SiCl₃F* on Si/Ti-terminated Ti₅Si₃(0001) | rev-vdW-DF2 (remark: this method missed its lab check on binding energies; the program warned about an electronic state) | ΔG of adsorption at 200 °C and a pressure of 10 Pa, harmonic adsorbate model -1.12 eV | ΔG of adsorption at 300 °C and a pressure of 10 Pa, harmonic adsorbate model -0.87 eV | ΔG of adsorption at 400 °C and a pressure of 10 Pa, harmonic adsorbate model -0.62 eV
CoH(PF₃)₄* on Co/Si-terminated CoSi₂(110) | r²SCAN+rVV10//rev-vdW-DF2 (remark: the same calculation in rev-vdW-DF2 missed its lab check on binding energies) | ΔG of adsorption at 200 °C and a pressure of 10 Pa, harmonic adsorbate model 0.73 eV | ΔG of adsorption at 300 °C and a pressure of 10 Pa, harmonic adsorbate model 1.00 eV | ΔG of adsorption at 400 °C and a pressure of 10 Pa, harmonic adsorbate model 1.27 eV
Ru(dmbd)(CO)3 adsorbed on Ru(10-15), dmbd: 2,3-dimethylbutadiene | RPBE//rev-vdW-DF2 (remark: the same calculation in rev-vdW-DF2 missed its lab check on binding energies) | ΔG of adsorption at 200 °C and a pressure of 10 Pa, harmonic adsorbate model -0.39 eV | ΔG of adsorption at 300 °C and a pressure of 10 Pa, harmonic adsorbate model -0.07 eV | ΔG of adsorption at 400 °C and a pressure of 10 Pa, harmonic adsorbate model 0.25 eV
CH2CCH2 adsorbed on Al-terminated NiAl(100) | rev-vdW-DF2 (remark: this method missed its lab check on binding energies) | ΔG of adsorption at 200 °C and a pressure of 10 Pa, harmonic adsorbate model -1.49 eV | ΔG of adsorption at 300 °C and a pressure of 10 Pa, harmonic adsorbate model -1.22 eV | ΔG of adsorption at 400 °C and a pressure of 10 Pa, harmonic adsorbate model -0.95 eV
adsorbed Al(CH₃)I₂ on θ-CuAl₂(101) with mixed Al/Cu termination | optB88-vdW//rev-vdW-DF2 (remark: the same calculation in rev-vdW-DF2 missed its lab check on binding energies; some starts fell apart, so it may be short-lived) | ΔG of adsorption at 200 °C and a pressure of 10 Pa, harmonic adsorbate model -0.35 eV | ΔG of adsorption at 300 °C and a pressure of 10 Pa, harmonic adsorbate model -0.08 eV | ΔG of adsorption at 400 °C and a pressure of 10 Pa, harmonic adsorbate model 0.18 eV
Al(hfac)(CH3)2 adsorbed on Rh(100), hfac: hexafluoroacetylacetonate | r²SCAN+rVV10//rev-vdW-DF2 (remark: the same calculation in rev-vdW-DF2 missed its lab check on binding energies) | ΔG of adsorption at 200 °C and a pressure of 10 Pa, harmonic adsorbate model -1.99 eV | ΔG of adsorption at 300 °C and a pressure of 10 Pa, harmonic adsorbate model -1.64 eV | ΔG of adsorption at 400 °C and a pressure of 10 Pa, harmonic adsorbate model -1.29 eV
Al(Me-amd)(CH3)2 adsorbed on Al/Cu-terminated η2-CuAl(001) (axes b < c < a), Me-amd: N,N'-dimethylacetamidinate | r²SCAN+rVV10//rev-vdW-DF2 (remark: the same calculation in rev-vdW-DF2 missed its lab check on binding energies) | ΔG of adsorption at 200 °C and a pressure of 10 Pa, harmonic adsorbate model -0.30 eV | ΔG of adsorption at 300 °C and a pressure of 10 Pa, harmonic adsorbate model 0.05 eV | ΔG of adsorption at 400 °C and a pressure of 10 Pa, harmonic adsorbate model 0.40 eV
adsorbed IrO₃ on Ir(100) | rev-vdW-DF2 (remark: this method missed its lab check on binding energies; some starts fell apart, so it may be short-lived) | ΔG of adsorption at 200 °C and a pressure of 10 Pa, harmonic adsorbate model -2.47 eV | ΔG of adsorption at 300 °C and a pressure of 10 Pa, harmonic adsorbate model -2.18 eV | ΔG of adsorption at 400 °C and a pressure of 10 Pa, harmonic adsorbate model -1.89 eV
HiPr-amd adsorbed on Ni/Si-terminated NiSi(010) (axes b < a < c), HiPr-amd: N,N'-diisopropylacetamidine | r²SCAN+rVV10//rev-vdW-DF2 (remark: the same calculation in rev-vdW-DF2 missed its lab check on binding energies) | ΔG of adsorption at 200 °C and a pressure of 10 Pa, harmonic adsorbate model -1.07 eV | ΔG of adsorption at 300 °C and a pressure of 10 Pa, harmonic adsorbate model -0.73 eV | ΔG of adsorption at 400 °C and a pressure of 10 Pa, harmonic adsorbate model -0.40 eV
Al(N(CH3)2)2(MeCp) adsorbed on Al-terminated D023-ZrAl3(110) | r²SCAN+rVV10//rev-vdW-DF2 (remark: the same calculation in rev-vdW-DF2 missed its lab check on binding energies) | ΔG of adsorption at 200 °C and a pressure of 10 Pa, harmonic adsorbate model -1.47 eV | ΔG of adsorption at 300 °C and a pressure of 10 Pa, harmonic adsorbate model -1.12 eV | ΔG of adsorption at 400 °C and a pressure of 10 Pa, harmonic adsorbate model -0.77 eV
surface-bound AlI₃ on aluminum-terminated Ni₂Al₃(101̄1) | rev-vdW-DF2 (remark: this method missed its lab check on binding energies; some starts fell apart, so it may be short-lived) | ΔG of adsorption at 200 °C and a pressure of 10 Pa, harmonic adsorbate model -1.58 eV | ΔG of adsorption at 300 °C and a pressure of 10 Pa, harmonic adsorbate model -1.31 eV | ΔG of adsorption at 400 °C and a pressure of 10 Pa, harmonic adsorbate model -1.05 eV
surface-bound AlH₂(MeNC(Me)NMe) on Co(0001), Me-amd: N,N'-dimethylacetamidinate | r²SCAN+rVV10//rev-vdW-DF2 (remark: the same calculation in rev-vdW-DF2 missed its lab check on binding energies) | ΔG of adsorption at 200 °C and a pressure of 10 Pa, harmonic adsorbate model -0.94 eV | ΔG of adsorption at 300 °C and a pressure of 10 Pa, harmonic adsorbate model -0.63 eV | ΔG of adsorption at 400 °C and a pressure of 10 Pa, harmonic adsorbate model -0.32 eV